| crystal | symmetry | method | formation energy [eV/atom] | observed |
|---|---|---|---|---|
| Cu5Mn2(PO4)4(OH)2 | P-1 | r2SCAN+U | -1.84 | - |
| Ti2Ta8Ir | #12 | DFT (r2SCAN) | -0.14 | - |
| La2Te3 | R-3c | r2SCAN+rVV10 | -1.75 | La2Te3 (I-43d): formation enthalpy -724 kJ/mol (298 K) |
| Cs2SiCl6 | Fm-3m | r2SCAN+rVV10 | -1.89 | - |